{"compound": "wurtzite aluminium nitride", "system": "P at the Al position (P_Al), charge +1, spin 1/2, about Cs symmetry, nucleus: Al with 4 N at 1.86 to 1.93 Å, 3.15 Å from the atom with the most spin, mean of 2 alike", "method": "DD-PBE0 on HSE06 geometries", "remark": "this charge is never the stable one", "aluminum-27 nuclear quadrupole coupling eQV_zz/h [MHz]": 5.43, "N↑ − N↓ in the atom's Voronoi cell [electrons]": 0.015}
{"compound": "corundum (aluminium oxide)", "system": "Sb at the Al position (Sb_Al), charge -1, spin 1/2, about C3 symmetry, nucleus: Al with 6 O at 1.85 to 2.00 Å, 4.63 Å from the atom with the most spin, mean of 3 alike", "method": "PBEsol on HSE06 geometries", "aluminum-27 nuclear quadrupole coupling eQV_zz/h [MHz]": 2.54, "N↑ − N↓ in the atom's Voronoi cell [electrons]": 0.003}
{"compound": "beta-Si3N4", "space_group": "P63/m", "system": "Al on Si's site next to a vacancy of N, charge -1, spin 1/2, on the N site with 3 Si at a mean 1.73 Å, about Cs symmetry, nucleus: Al with 3 N at 1.87 to 1.89 Å, part of the defect, 2.72 Å from the atom with the most spin", "method": "PBEsol on HSE06 geometries", "aluminum-27 nuclear quadrupole coupling eQV_zz/h [MHz]": 3.19, "N↑ − N↓ in the atom's Voronoi cell [electrons]": 0.092}
{"compound": "anatase (titania)", "system": "Al at the Ti position next to an O-site vacancy (Al_Ti–V_O), charge +2, spin 1/2, about C1 symmetry, nucleus: Al with 5 O at 1.77 to 1.86 Å, part of the defect, 5.69 Å from the atom with the most spin", "method": "PBEsol on HSE06 geometries", "remark": "the defect's images may have set the spin's place", "aluminum-27 nuclear quadrupole coupling eQV_zz/h [MHz]": 7.29, "N↑ − N↓ in the atom's Voronoi cell [electrons]": 0.000}
{"compound": "alpha-quartz silicon dioxide", "system": "Al at the Si position next to Al at the Si position (Al_Si–Al_Si), charge -1, spin 1/2, about C1 symmetry, nucleus: Al with 4 O at 1.70 to 1.81 Å, part of the defect, 1.81 Å from the atom with the most spin", "method": "DD-PBE0 on HSE06 geometries", "aluminum-27 nuclear quadrupole coupling eQV_zz/h [MHz]": 10.2, "N↑ − N↓ in the atom's Voronoi cell [electrons]": -0.004}
{"compound": "diamond cubic Si", "space_group": "Fd-3m", "system": "Al on Si's site next to interstitial Fe, charge 0, spin 3/2, about Cs symmetry, nucleus: Al with 4 Si at 2.38 to 2.49 Å and 1 Fe at 2.46 Å, part of the defect, 2.46 Å from the atom with the most spin", "method": "DD-PBE0 on HSE06 geometries", "aluminum-27 nuclear quadrupole coupling eQV_zz/h [MHz]": -11.1, "N↑ − N↓ in the atom's Voronoi cell [electrons]": 0.062}
{"compound": "hexagonal gallium(III) nitride", "system": "Al at the Ga position next to a Ga-site vacancy (Al_Ga–V_Ga), charge 0, spin 3/2, about Cs symmetry, nucleus: Al with 4 N at 1.87 to 1.91 Å, part of the defect, 4.7 Å from the atom with the most spin", "method": "HSE06", "aluminum-27 nuclear quadrupole coupling eQV_zz/h [MHz]": 3.08, "EFG asymmetry parameter η": 0.57, "N↑ − N↓ in the atom's Voronoi cell [electrons]": -0.001, "local s-channel spin population (PAW-sphere projection) [electrons]": -0.002, "site-projected net spin of p character (PAW sphere) [electrons]": -0.003, "d-orbital spin population in the atom's PAW sphere [electrons]": 0.003}
{"compound": "Si2N2O", "space_group": "Cmc21", "system": "Al on Si's site next to a vacancy of N, charge +1, spin 1/2, about C1 symmetry, nucleus: Al with 1 O at 1.67 Å and 2 N at 1.78 Å, part of the defect, 3.67 Å from the atom with the most spin", "method": "r2SCAN on HSE06 geometries", "remark": "this charge is never the stable one; not fully relaxed", "aluminum-27 nuclear quadrupole coupling eQV_zz/h [MHz]": 29.3, "N↑ − N↓ in the atom's Voronoi cell [electrons]": 0.014}